hexagonal Hf6CoBi2 (space group P-62m), r²SCAN geometry by r²SCAN with spin–orbit coupling + Boltzmann transport with a constant mean free path (remark: not checked against measurements) -> Δρ⊥/ρ0 (orbital, averaged over three axes, Bλ = 100 T·nm) 1.0 %, Δρ⊥/ρ0 (orbital, averaged over three axes, Bλ = 1000 T·nm) 31 %, orbital Δρ/ρ (B ∥ I, three-axis average, Bℓ = 100 T nm) 0.50 %, orbital Δρ/ρ (B ∥ I, three-axis average, Bℓ = 1000 T nm) 21 %